| Compound | Symmetry | Case | Method | Minimum optical phonon frequency ω_min at the Γ point (imaginary modes negative) [cm-1] |
|---|---|---|---|---|
| Nb2PdSi2 | Immm | -0.75% uniaxial strain along [100] | PET-OMat-S (machine-learned potential) | 96.17 |
| SnTiO3 | P21/m, monoclinic | under biaxial strain of -2.4% in the (010) plane | rVV10 | 46.18 |
| LaAuO3 | Ama2, orthorhombic | - | revPBE0 | 95.90 |
| NiAuIn | Imma, orthorhombic | - | HSE06 | 29.43 |
| Au3Zn | P4/mmm, tetragonal | - | PET-OMAD-S (machine-learned potential) | 62.03 |
| BaSb | P-6m2, hexagonal | - | r²SCAN | 79.44 |
| PdTeSe | P21/c, monoclinic | - | r²SCAN+rVV10 | 40.52 |
| Li3Al | Fm-3m, cubic | - | PBEsol | 248.9 |